Task: estimate the DFT-r2SCAN result for the (10-10) surface of Er5Pt3 (P63/mcm).
Answer: specific surface energy 1.2 J m⁻²

Q: What does r²SCAN+U give for Sr7Cu16FeO24 (C2)?
A: The enthalpy of formation is -1.5 eV per atom.